Computed values

Nb<sub>2</sub>Al (I4/mmm, tetragonal) | DFT (PBEsol) | D(E) averaged from about 0.2 eV below to about 0.2 eV above E<sub>F</sub> 1.043 states/eV per atom | average electron speed at the Fermi level 2.855 10⁵ m/s